Computed values

crystal & experimental value & functional & remark & result \\
\hline
Pt(100) (Fm$\bar{3}$m)/InAs(100) (F$\bar{4}$3m) interface & - & r²SCAN+rVV10 with HSE06 band edges & this method failed a lab check: a barrier's change between two metals on one substrate & n-SBH -0.0157 eV; p-SBH 0.306 eV \\
SrO(110) (rock salt type) with a V(110) overlayer & - & r²SCAN+rVV10 with HSE06 band edges & - & n-SBH 0.192 eV \\
TaP(001) (I4$_{1}$md)/Cu$_{2}$MgSiSe$_{4}$(010) (Pmn2$_{1}$) interface, coincidence cell 3 & - & r²SCAN+rVV10 with HSE06 band edges & this method failed a lab check: a barrier's change between two metals on one substrate & n-SBH 1.26 eV; p-SBH 0.859 eV \\
P4/mmm CoPt(101) on P21/c La2SiO5(010) & - & r²SCAN+rVV10 with HSE06 band edges & this method failed a lab check: a barrier's change between two metals on one substrate & n-SBH 3.01 eV; p-SBH 3.23 eV \\
Pb/Ge(111) & Pb on Ge: Schottky barrier for electrons 0.38 eV (300 K, n-type, highest reported value) & r²SCAN with HSE06 band edges & - & n-SBH 0.729 eV; p-SBH -0.0760 eV \\
ScGe(010) (Cmcm)/Zn$_{2}$SnO$_{4}$(001) (Imma) [spinel (100)] interface & - & r²SCAN+rVV10 with HSE06 band edges & this method failed a lab check: a barrier's change between two metals on one substrate & n-SBH -0.309 eV; p-SBH 3.12 eV \\
Ag(111) (Fm$\bar{3}$m)/SeO$_{2}$(100) (P4$_{2}$/mbc) interface & - & r²SCAN+rVV10 with HSE06 band edges & this method failed a lab check: a barrier's change between two metals on one substrate & n-SBH 0.790 eV; p-SBH 4.23 eV \\
I4/mmm VNi3(001) on F-43m AlAs(100) & - & r²SCAN+rVV10 with HSE06 band edges & this method failed a lab check: a barrier's change between two metals on one substrate & n-SBH 1.31 eV; p-SBH 0.666 eV \\
Au(100) (Fm$\bar{3}$m)/PrN(100) (Fm$\bar{3}$m) interface & - & r²SCAN+rVV10 with HSE06 band edges & this method failed a lab check: a barrier's change between two metals on one substrate; 4f levels left out & n-SBH -0.176 eV; p-SBH 0.594 eV \\
Al(111) (Fm$\bar{3}$m)/SrMg$_{2}$As$_{2}$(0001) (P$\bar{3}$m1) interface, coincidence cell 2 & - & r²SCAN+rVV10 with HSE06 band edges & this method failed a lab check: a barrier's change between two metals on one substrate & n-SBH 1.20 eV; p-SBH 0.660 eV \\
Ca(111) (Fm$\bar{3}$m)/C(111) (Fd$\bar{3}$m) interface, coincidence cell 2 & - & r²SCAN+rVV10 with HSE06 band edges & this method failed a lab check: a barrier's change between two metals on one substrate & n-SBH 3.89 eV; p-SBH 1.42 eV \\
Ag/BAs(001) & - & r²SCAN with HSE06 band edges & this method failed a lab check: a barrier's change between two contacts on one III–V crystal; this method failed a lab check: a barrier's change between two nitrides or other such compounds on Si or Ge & n-SBH 1.50 eV; p-SBH 0.259 eV \\
amorphous Al0.6Si0.4O1.03N0.44 on 4H-SiC & - & r²SCAN with hybrid band edges & a learned potential made the glass; this method failed a lab check: barrier for electrons & CBO (Al$_{0.6}$Si$_{0.4}$O$_{1.03}$N$_{0.44}$ relative to 4H-SiC) 1.17 eV \\
TiN(100) (Fm$\bar{3}$m)/Ba$_{2}$PbO$_{4}$(001) (I4/mmm) interface & - & r²SCAN+rVV10 with HSE06 band edges & this method failed a lab check: a barrier's change between two metals on one substrate & n-SBH -0.275 eV; p-SBH 2.68 eV \\
NbN(10$\bar{1}$0) (P$\bar{6}$m2)/PtO$_{2}$(110) (Pnnm) interface & - & r²SCAN+rVV10 with HSE06 band edges & this method failed a lab check: a barrier's change between two metals on one substrate & n-SBH 0.833 eV; p-SBH 1.28 eV \\
amorphous Si1O1.71N0.19 on 4H-SiC & - & r²SCAN with hybrid band edges & a learned potential made the glass; this method failed a lab check: barrier for electrons & CBO (Si$_{1}$O$_{1.71}$N$_{0.19}$ relative to 4H-SiC) 3.14 eV \\
MoSi2 on InAs(001) & - & r²SCAN with HSE06 band edges & this method failed a lab check: a barrier's change between two contacts on one III–V crystal; this method failed a lab check: a barrier's change between two nitrides or other such compounds on Si or Ge & n-SBH -0.262 eV; p-SBH 0.512 eV \\
NbN(100) (Fm$\bar{3}$m)/Al$_{2}$O$_{3}$(01$\bar{1}$2) (R$\bar{3}$c) interface & - & r²SCAN+rVV10 with HSE06 band edges & this method failed a lab check: a barrier's change between two metals on one substrate & n-SBH 3.59 eV; p-SBH 4.60 eV \\
single-layer SnSe$_{2}$ in contact with Os(0001) & - & r²SCAN+rVV10 with HSE06 band edges & the sheet didn't stay whole; this method failed a lab check: a barrier's change between two contacts, against spectra & n-SBH 0.208 eV; p-SBH 1.23 eV \\
Fm-3m TiN(100) on Cmc21 Rb2S3(010) & - & r²SCAN+rVV10 with HSE06 band edges & this method failed a lab check: a barrier's change between two metals on one substrate & n-SBH 0.335 eV; p-SBH 2.06 eV \\
Mo$_{2}$N(101) (I4$_{1}$/amd)/GaN(11$\bar{2}$0) (P6$_{3}$mc) interface & - & r²SCAN+rVV10 with HSE06 band edges & this method failed a lab check: a barrier's change between two metals on one substrate & n-SBH 1.03 eV; p-SBH 2.17 eV \\
Pb(100) (Fm$\bar{3}$m)/SrCO$_{3}$(101) (Pnma) interface & - & r²SCAN+rVV10 with HSE06 band edges & this method failed a lab check: a barrier's change between two metals on one substrate & n-SBH 2.73 eV; p-SBH 3.67 eV \\
Ta/BP(001) & - & r²SCAN with HSE06 band edges & this method failed a lab check: a barrier's change between two contacts on one III–V crystal; this method failed a lab check: a barrier's change between two nitrides or other such compounds on Si or Ge & n-SBH 0.471 eV; p-SBH 1.48 eV \\
Pd$_{2}$Si(11$\bar{2}$1) (P$\bar{6}$2m)/ZnF$_{2}$(101) (P4$_{2}$/mnm) interface & - & r²SCAN+rVV10 with HSE06 band edges & this method failed a lab check: a barrier's change between two metals on one substrate & n-SBH 1.59 eV; p-SBH 4.56 eV \\